DFT results

1. cubic yttrium oxide (Ia3̄, cubic), H interstitial complexed with Ca incorporated on the Y sublattice (Hᵢ–Ca_Y), charge 0, on the Y site with 6 O at 2.28 Å, atom: Y with 6 O at 2.23 to 2.34 Å and 1 H at 2.36 Å, 2.4 Å from the defect: r2SCAN Bader charge of Y (ground state) 2.18 e, change in the Bader charge of Y (from the perfect crystal) -0.02 e
2. RuSi (Pm-3m), Y on Ru's site: r2SCAN Bader charge of Y 1.38 e, magnetic moment of Y 0 μB, relaxation volume 16.1 Å³, shortest Y-Si distance 2.70 Å, shortest Y-Ru distance 2.94 Å
3. V2N (P-31m), Y migration by the vacancy mechanism, on V's site, paired with a vacancy of V: r2SCAN Bader charge of Y (at the transition state) 1.43 e, magnetic moment of Y (at the transition state) 0.01 μB, relaxation volume (at the transition state) 10.6 Å³, shortest Y-N distance (at the transition state) 2.15 Å, shortest Y-V distance (at the transition state) 2.78 Å
4. dinickel silicide (Pnma, orthorhombic), Y incorporated on the Si sublattice (Y_Si): r2SCAN Bader charge of Y 1.47 e, magnetic moment of Y 0 μB, relaxation volume 15.0 Å³, shortest Y-Ni distance 2.49 Å, shortest Y-Si distance 3.08 Å
5. α-cristobalite SiO2(101) with 4.9 single silanols per nm², Y atom (in C10H10O3Y; bonded to 8 C, and to 2 O of the surface) of the adsorbed product of the step O-Y(C5H5)2* + O3 → O-Y(C5H5)(C5H5O3)* (earlier: YCp3 binds at O-H and loses Cp as CpH), coverage 0.61 per nm²: r²SCAN on r²SCAN+rVV10 geometries (remark: the product may have lower forms) Bader charge of Y (ground state) 2.04 e, Bader charge of Y (with the core hole, counting its charge) 2.15 e, adsorbate's gain of Bader electrons with the core hole (which overstates the charge transfer) 0.19
6. Ti₂AlC (titanium aluminum carbide) (P6₃/mmc, hexagonal), Y incorporated on the Ti sublattice (Y_Ti): r2SCAN Bader charge of Y 1.57 e, magnetic moment of Y 0 μB, relaxation volume 13.4 Å³, shortest Y-C distance 2.40 Å, shortest Y-Al distance 2.97 Å
7. Nb₄N₃ (niobium nitride) (I4/mmm, tetragonal), Y diffusing by the vacancy mechanism, substituting for Nb, as a complex with a vacant Nb site: r2SCAN Bader charge of Y (at the transition state) 1.73 e, magnetic moment of Y (at the transition state) 0 μB, relaxation volume (at the transition state) 9.4 Å³, shortest Y-N distance (at the transition state) 2.07 Å